Formula & Symmetry & Case & Method & Remark & Result \\
\hline
bulk nickel & Fm-3m & etch reaction Ni(s) + 2 PF3(g) → Ni(PF3)2(g) & RPBE//r²SCAN+rVV10 & only r2SCAN+rVV10 has a lab check's verdict & net reaction energy per atom removed 0.86 eV \\
cubic Y$_{2}$O$_{3}$ & Ia-3 & F replacing O ($\mathrm{F_{O}}$), charge 0, spin 1/2, about C1 symmetry, nucleus: O with 4 Y at 2.21 to 2.29 Å, 2.21 Å from the atom with the most spin & HSE06 hybrid DFT & this charge is never the stable one & Fermi contact hyperfine coupling a$_{iso}$ of ¹⁷O -12.8 MHz; oxygen-17 anisotropic hyperfine constant b, defined by A∥ = a + 2b -3.54 MHz; ¹⁷O quadrupolar coupling constant C$_{Q}$ 0.77 MHz; quadrupole asymmetry parameter 0.84; Voronoi atomic spin population ρ 0.059 electrons; s contribution to the site's PAW-sphere spin magnetisation 0.001 electrons \\